Task: estimate the DFT-r2SCAN result for MnAs2 (Pnnm).
Answer: shortest As–As bond length 2.42 Å and NN Mn–As separation 2.50 Å

Q: What does r2SCAN+U give for PuNa2RbF6 (R3)?
A: The NN Na–F separation is 2.23 Å, the NN Pu–F separation is 2.30 Å and the NN Rb–F separation is 2.73 Å.

Task: estimate the DFT-r2SCAN result for Pr2Pd2O5 (P42/m).
Answer: NN Pd–O separation 2.03 Å and NN Pr–O separation 2.35 Å

Q: What does DFT-r2SCAN give for Sc2PdPt9 (P4/mmm)?
A: The NN Sc–Pt separation is 2.79 Å, the NN Pd–Pt separation is 2.80 Å and the shortest Pt–Pt bond length is 2.80 Å.

Q: What does DFT-r2SCAN give for Lu (R-3m)?
A: The shortest Lu–Lu bond length is 3.43 Å.

Q: What does r2SCAN+rVV10 give for Y6AlTe3Se2 (C2/m)?
A: The NN Y–Al separation is 2.86 Å, the NN Y–Se separation is 2.88 Å and the NN Y–Te separation is 3.09 Å.

Task: estimate the DFT-r2SCAN result for LaYPtCu (Amm2).
Answer: NN Pt–Cu separation 2.78 Å, NN Y–Cu separation 2.96 Å and NN La–Pt separation 3.00 Å

Q: What does r2SCAN+rVV10 give for NaCl-type CeSb?
A: The NN Ce–Sb separation is 3.23 Å.

Task: estimate the DFT-r2SCAN result for RuCuTeO6 (C2/c).
Answer: NN Te–O separation 1.94 Å, NN Ru–O separation 1.95 Å and NN Cu–O separation 2.05 Å

Task: estimate the r2SCAN+rVV10 result for Tl2LiNaCl4 (Imma).
Answer: NN Li–Cl separation 2.69 Å, NN Na–Cl separation 2.80 Å and NN Tl–Cl separation 3.10 Å

Q: What does r2SCAN+U+rVV10 give for Fe2BaRbBr8 (P-1)?
A: The NN Fe–Br separation is 2.37 Å, the NN Ba–Br separation is 3.26 Å and the NN Rb–Br separation is 3.64 Å.

Task: estimate the DFT-r2SCAN result for BiAgPd6 (P4/mmm).
Answer: shortest Pd–Pd bond length 2.79 Å, NN Pd–Ag separation 2.82 Å and NN Pd–Bi separation 2.82 Å